| compound | theory | remark | conduction offset (film less substrate) [eV] |
|---|---|---|---|
| P-3m1 Tm2O2S(0001) on I4/mmm Bi2O2Se(101) | r2SCAN+rVV10 with HSE06 band edges | 4f levels left out | 2.95 |
| SnS (100) on top of ScPdSb (110) | r2SCAN+rVV10 with HSE06 band edges | this method missed its lab check | -0.21 |
| cubic CdSe (110) on top of PbSe (110) | r2SCAN+rVV10 with HSE06 band edges | this method missed its lab check | 0.23 |
| I4/mmm Cs2HgO2(101) on I4/mmm Bi2O2Se(103) | r2SCAN+rVV10 with HSE06 band edges | this method missed its lab check | 1.05 |
| R-3m GeSb2Te4(0001) on P4/mbm RbAlF4(001) | r2SCAN+rVV10 with HSE06 band edges | this method missed its lab check | -6.47 |
| MgGeAs₂ (001) on top of Ge (100), fit 3 | r2SCAN+rVV10 | this method missed its lab check | 0.37 |
| InGaP₂ (001) [zincblende (100)] on top of Pb₂ZrTiO₆ (110) [perovskite (100)] | r2SCAN+rVV10 with HSE06 band edges | - | 0.00 |
| AlAs (111)A on top of Sb₂TeSe₂ (0001) | r2SCAN+rVV10 with HSE06 band edges | this method missed its lab check | 0.60 |